First-principles data

Ag$_{9}$GaS$_{6}$ in No. 1; HSE06 + spin-orbit coupling; undoped carriers of each sign (600 K) 6.1e+15 per cm³; undoped carriers of each sign (900 K) 2.2e+17 per cm³
Cs$_{7}$Au$_{5}$O$_{2}$ in No. 71; r²SCAN + spin-orbit coupling (remark: The undoped crystal's own electrons and holes change the coefficient by 10 μV/K or more up to 10¹⁹ per cm³ at 900 K, and the second set's often at heavier doping and lower temperature too. Those values, of which some even have their sign reversed, hang on the gap, and on giving electrons and holes the same relaxation time. r2SCAN usually makes a gap too narrow. HSE06 gives these bands a gap of 1.71 eV); undoped carriers of each sign (600 K) 1.4e+16 per cm³; undoped carriers of each sign (900 K) 6.1e+17 per cm³
gamma-PdCl$_{2}$; r²SCAN + spin-orbit coupling (remark: The undoped crystal's own electrons and holes change the coefficient by 10 μV/K or more up to 10¹⁸ per cm³ at 600 K and up to 10¹⁹ at 900 K, and the second set's often at heavier doping and lower temperature too. Those values, of which some even have their sign reversed, hang on the gap, and on giving electrons and holes the same relaxation time. r2SCAN usually makes a gap too narrow. HSE06 gives these bands a gap of 2.08 eV); undoped carriers of each sign (600 K) 7.9e+16 per cm³; undoped carriers of each sign (900 K) 2.4e+18 per cm³
2H-MoTe$_{2}$; r²SCAN + spin-orbit coupling (remark: The undoped crystal's own electrons and holes change the coefficient by 10 μV/K or more up to 10¹⁹ per cm³ at 900 K, and the second set's often at heavier doping and lower temperature too. Those values, of which some even have their sign reversed, hang on the gap, and on giving electrons and holes the same relaxation time. r2SCAN usually makes a gap too narrow. HSE06 gives these bands a gap of 1.15 eV); undoped carriers of each sign (600 K) 4.8e+16 per cm³; undoped carriers of each sign (900 K) 1.8e+18 per cm³
zinc-blende GeSi; r²SCAN + spin-orbit coupling (remark: The undoped crystal's own electrons and holes change the coefficient by 10 μV/K or more up to 10¹⁹ per cm³ at 900 K, and the second set's often at heavier doping and lower temperature too. Those values hang on the gap, and on giving electrons and holes the same relaxation time. r2SCAN usually makes a gap too narrow. HSE06 gives these bands a gap of 1.04 eV); undoped carriers of each sign (600 K) 5.6e+16 per cm³; undoped carriers of each sign (900 K) 1.1e+18 per cm³
Zn$_{4}$InGaO$_{7}$ in No. 194; r²SCAN + spin-orbit coupling; undoped carriers of each sign (900 K) 6.9e+15 per cm³
MgHgTe$_{2}$ in No. 160; r²SCAN + spin-orbit coupling (remark: The undoped crystal's own electrons and holes change the coefficient by 10 μV/K or more up to 10¹⁸ per cm³ at 600 K and up to 10¹⁹ at 900 K, and the second set's often at heavier doping and lower temperature too. Those values, of which some even have their sign reversed, hang on the gap, and on giving electrons and holes the same relaxation time. r2SCAN usually makes a gap too narrow. HSE06 gives these bands a gap of 0.74 eV); undoped carriers of each sign (300 K) 5.9e+14 per cm³; undoped carriers of each sign (600 K) 1.2e+17 per cm³; undoped carriers of each sign (900 K) 1e+18 per cm³
hexagonal Ir3TbB2 in P6/mmm, No. 191; r²SCAN + spin-orbit coupling (remark: The undoped crystal's own electrons and holes change the coefficient by 10 μV/K or more up to 10²¹ per cm³ at 300 K, up to 10²¹ at 600 K and up to 10²¹ at 900 K, and the second set's often at heavier doping and lower temperature too. Those values, of which some even have their sign reversed, hang on the overlap, and on giving electrons and holes the same relaxation time. r2SCAN can close a real gap. In the DFT code and without spin-orbit coupling, HSE06 gives these bands no gap); undoped carriers of each sign (300 K) 2.5e+21 per cm³; undoped carriers of each sign (600 K) 2.7e+21 per cm³; undoped carriers of each sign (900 K) 2.8e+21 per cm³